First-principles data

Task: estimate the r2SCAN+rVV10 result for orthorhombic CsYbAlSe3 [Cmcm].
Answer: electric field gradient (EFG) Vzz at cesium nuclei 5.37 ×10²¹ V/m², (Vxx − Vyy)/Vzz at the Cs site 0.61, absolute value of eQV_zz/h at the cesium nucleus 0.445 MHz, highest zero-field quadrupole resonance frequency of the Cs nuclei 0.092 MHz, electric field gradient (EFG) Vzz at aluminum nuclei -2.69 ×10²¹ V/m² and (Vxx − Vyy)/Vzz at the Al site 0.48